Crystal & Space group & Theory & Remark & ΔE (vs. Cmce phase) [meV/atom] \\
\hline
CS₂ & #194 & LAK & doubtful: it includes the strain energy of another functional's geometry & 1880 \\
CSe2 & P-3m1 & TPSS & doubtful: it includes the strain energy of another functional's geometry & 714.0 \\
CO₂ & #60 & r2SCAN+rVV10 & - & 5.55 \\